DFT results

According to HISS+SOC, AcKPb2Se4 (I4/mmm) has a calculated minimum vertical band gap of 0.798 eV.

According to r2SCAN-L, B2Ir3Y (P6/mmm) has a ΔH_f of -0.68 eV per atom.

At the SCAN level, GeSc2Te4 (R-3m) shows a density of states within about 0.2 eV of the Fermi energy of 0.792 states/eV per atom.

At the AM05 level, Cu3Sn (P63/mmc) (+1.5% shear strain between [1-100] and [11-20]) shows a strain energy of 0.133 meV/atom and a shear stress τ of 0.282 GPa.

Experimentally, GaS (hexagonal, P63/mmc) has a formation enthalpy of -209.2 kJ/mol (298 K). According to PBEsol+D3(BJ), GaS (gallium(II) sulfide) (P6_3/mmc) has a ΔH_f of -0.53 eV per atom.

At the hybrid DFT (HSE06) level, AlHfSe (P4/nmm) shows a cell volume per atom of 19.2 Å³/atom.

At the PBEsol+SOC level, ErPt5 (P6/mmm) (remark: doubtful) shows a density of states within about 0.2 eV of the Fermi energy of 1.659 states/eV per atom.

According to DFT (LDA), GeO8PbSi2 (Immm) has a ΔH_f of -2.22 eV per atom.